Compound & System & Method & Remark & Transition-state energy relative to that on the clean surface, both referenced to the gas phase [eV] \\
\hline
surface reaction CH$_3$CH$_2$I_ads → CH$_2$CH$_2$I_ads + H_ads on Ru(0001) with 11.8 × 10¹⁴ cm⁻² of preadsorbed F & supercell area of 1.02 nm² & r2SCAN+rVV10//rev-vdW-DF2 & the same calculation in rev-vdW-DF2 missed its lab check on clean surfaces' barriers; the barrier may be far too high, as the path may not begin at the reactant's lowest pose; the clean surface's value is doubtful; the top lies below the separated reactants or products & 1.69 \\
Ir(hfac)(CO)$_2$* → Ir(CF$_3$C(O)CC(CF$_3$)O)(CO)$_2$* + H* step on an iridium(111) surface precovered with 15.5 zinc atoms per nm² & 1.61 nm² cell, hfac: hexafluoroacetylacetonate & r2SCAN+rVV10//rev-vdW-DF2 & the same calculation in rev-vdW-DF2 missed its lab check on clean surfaces' barriers; it binds differently on the clean surface & 3.15 \\
RhCl(CO)$_{2}$* → RhCl(CO)* + CO* on Rh(211) precovered with 3.7 Si atoms/nm² & 1.07 nm² of surface per periodic cell & r2SCAN+rVV10//rev-vdW-DF2 & the same calculation in rev-vdW-DF2 missed its lab check on clean surfaces' barriers; the slab's lower magnetic state isn't used; the clean surface's value is doubtful & -0.18 \\
SiH$_3$Cl* → SiH$_2$Cl* + H* on Si-precovered Co/Si-terminated CoSi(100) (13.7 Si/nm²) & supercell area of 1.17 nm² & RPBE//rev-vdW-DF2 & it binds differently on the clean surface & 1.34 \\
the reaction SiH3N(CH3)2* → SiH2N(CH3)2* + H* on Si-terminated NiSi2(111) precovered with 3.5 N(CH3)2 per nm² & 1.15 nm² cell & RPBE//rev-vdW-DF2 & it binds differently on the clean surface & 1.33 \\
H transfer to the surface (SiH$_3$CH$_3$* → SiH$_2$CH$_3$* + H*) on the Si-terminated (112) slab of tetragonal MoSi$_2$ with a preadsorbed I layer of 5.6 atoms nm⁻² & supercell area of 1.24 nm² & optB88-vdW//rev-vdW-DF2 & the same calculation in rev-vdW-DF2 missed its lab check on clean surfaces' barriers; the barrier may be far too high, as the path may not begin at the reactant's lowest pose; the surface itself rearranges; the layer rearranges into a higher form than its reference, and a lower one may exist; the search may have missed a lower arrangement of the layer; it binds differently on the clean surface & 0.71 \\
the reaction SiH3N(CH3)2* → N(CH3)2* + SiH3* on Si-terminated CoSi2(111) precovered with 3.4 acac per nm² & 1.49 nm² cell, acac: acetylacetonate & RPBE//rev-vdW-DF2 & the layer has a lower arrangement that the search missed; the surface itself rearranges; counts from the reactant's rearranged layer; the top may be too high, as its layer is in a higher form than the reactant's; it binds differently on the clean surface; the clean surface's cell may differ in width; the clean surface's value is doubtful & 3.14 \\
reaction MoCp2Cl2* + O* → Mo(cyclo[CCHCHCHCH])CpCl2* + OH* on Mo(110) precovered with 9.1 O per nm² & supercell area of 1.75 nm² & r2SCAN+rVV10//rev-vdW-DF2 & the same calculation in rev-vdW-DF2 missed its lab check on clean surfaces' barriers; the barrier may be far too high, as the path may not begin at the reactant's lowest pose; the clean surface's value is doubtful; the clean surface was searched harder than the layer; it binds differently on the clean surface; the clean surface's cell may differ in width & 2.14 \\